{"formula": "orthorhombic La-Ag-In compound La3Ag2In9", "sg": "Immm", "xc": "r2SCAN", "mean Bader charge (La) [e]": 1.38, "mean Bader charge (Ag) [e]": -0.56, "mean Bader charge (In) [e]": -0.34}
{"formula": "tetragonal Zr-In compound ZrIn", "sg": "I41/amd", "xc": "r2SCAN", "permittivity at 633 nm (ε1)": 2.5, "permittivity at 633 nm (ε2)": 20}
{"formula": "orthorhombic K1 O7 P2 Y1", "sg": "Cmcm", "xc": "r²SCAN shifted to the HSE06 gap", "refractive index at 589 nm (along a)": 1.61, "refractive index at 589 nm (along b)": 1.61, "refractive index at 589 nm (along c)": 1.58}
{"formula": "tetragonal beryllium zinc tin arsenide (BeZnSn2As4)", "sg": "I-4", "xc": "r2SCAN", "electron density of states mass [m_e]": 0.097, "effective density of conduction states at 300 K [per cm³]": 7.6e+17, "distance to the next conduction band [eV]": 0.22, "hole mass [m_e]": 0.32, "hole density of states mass [m_e]": 0.78, "effective density of valence states at 300 K [per cm³]": 1.7e+19}
{"formula": "monoclinic calcium mercury bromide (Ca4HgBr8)", "sg": "C2/m", "xc": "r²SCAN+rVV10", "energy above hull [meV/atom]": 37, "cohesive energy [eV/atom]": 3.74, "density [g/cm³]": 3.81, "formation energy with spin-orbit coupling [eV/atom]": -2.074}
{"formula": "triclinic cesium barium cobalt bromide (CsBaCo2Br8)", "sg": "P-1", "xc": "HSE06", "computed band gap [eV]": 1.1}
{"formula": "YScGe", "sg": "P-62m", "xc": "r2SCAN", "permittivity at 633 nm (ε1)": 8.6, "permittivity at 633 nm (ε2)": 15}
{"formula": "monoclinic S5 Si1 Y5", "sg": "C2/m", "xc": "r2SCAN", "remark": "metallic, and in good metals electrons carry most of the heat", "bulk over shear modulus": 1.50, "longitudinal sound speed [km/s]": 5.90, "transverse sound speed [km/s]": 3.51, "mean sound speed [km/s]": 3.88, "Debye temperature [K]": 401, "minimum lattice thermal conductivity [W/(m K)]": 0.86}